crystal & functional & remark & result \\
\hline
C$_{0.8}$H$_{0.2}$ glass (density 2.796 g/cm³) & r2SCAN+rVV10 & a learned potential made the glass; the glass is under strong stress; this method failed its lab check; its conductivities tend to be low & k$_{AF}$ (T = 100 K) 0.437 W m-1 K-1; k$_{AF}$ (T = 150 K) 0.837 W m-1 K-1; k$_{AF}$ (T = 200 K) 1.25 W m-1 K-1; k$_{AF}$ (T = 250 K) 1.63 W m-1 K-1; k$_{AF}$ (T = 400 K) 2.47 W m-1 K-1; k$_{AF}$ (T = 500 K) 2.82 W m-1 K-1 \\
amorphous Si91Ta9 oxide & a learned potential & - & mass per unit volume 2.630 g/cm^3; number of atoms per unit volume 64.663 atoms/nm³; coordination number averaged over all cations 4.088 \\
As$_{37}$Sb$_{22}$Te$_{41}$ glass (at.%) & r2SCAN+rVV10 & a learned potential made the glass & dielectric constant (electronic part) 18.7; static dielectric constant 34.5 \\
non-crystalline Fe$_{75}$Ta$_{8}$B$_{17}$ (at.%) & r²SCAN & a learned potential made the glass & density (d) 8.594 g/cm^3; average CN 12.21; average nearest-neighbor bond length 2.518 Å; formation energy per atom (E$_{form}$) 0.043 eV/atom \\